formula; space group; functional; remark; ΔH_f [eV atom⁻¹]
SnCu3Ni3Li; Amm2, no. 38; DFT (PBEsol); -; -0.06
hexagonal ReB2; P63/mmc; PET-OMat-S (machine-learned potential); -; -0.42
AuPt; Pm-3m, no. 221; r2SCAN meta-GGA; -; 0.12
Al2BiLaO6; P4/nbm, no. 125; r2SCAN+D3(BJ); -; -2.98
ordered Na0.5Li0.5Cl; P4/mmm, no. 123; DFT-LDA; -; -2.10
Ti3SiO8; P2/m; SevenNet-l3i5 (machine-learned potential); -; -2.89
SnPb6Se7; R-3, no. 148; DFT (PBEsol); -; -0.52
TiTaHfO6; Imm2, no. 44; r2SCAN meta-GGA; -; -3.25
RuCoGeSi; Pmn21, no. 31; TPSS; doubtful: it includes the strain energy of another functional's geometry; -0.38
Ga4N3P; Pmm2; PBE+D3(BJ); -; 0.07
ordered Sc0.5Al0.5N; Pna21, no. 33; DFT (PBEsol); -; -1.59
Sn2GeSi; R3m; DFT (PBEsol); -; 0.08
Sn8AuPd; C222, no. 21; DFT (PBEsol); doubtful: it includes the strain energy of another functional's geometry; -0.19
Ni3FeB2; Fmm2, no. 42; DFT-LDA; doubtful: it includes the strain energy of another functional's geometry; -0.28
VNb3CN3; Pmm2, no. 25; DFT (PBE); -; -0.89
B2 TaRu; Pm-3m; PET-MAD-S 1.6 (machine-learned potential); -; -0.35
Ni12PtFe2Mn; R-3m, no. 166; optB88-vdW; doubtful: it includes the strain energy of another functional's geometry; -0.06
CdMn2O4; Fddd; PBE+U; -; -1.87
NbTaSe5; P2/m, no. 10; DFT (PBEsol); -; -0.37
VLi2Se2; P-4m2, no. 115; DFT (PBEsol); -; -0.76
AlBN2; P-6m2, no. 187; MACE-MPA-0 (machine-learned potential); doubtful: it includes the strain energy of another functional's geometry; -0.42
PbHgS2; P4/mmm, no. 123; vdW-DF2; -; -0.51
GeCd3Zn2O6; P3m1, no. 156; DFT-LDA; doubtful: it includes the strain energy of another functional's geometry; -1.19
WMoTe4; P-6m2; SevenNet-l3i5 (machine-learned potential); doubtful: it includes the strain energy of another functional's geometry; -0.20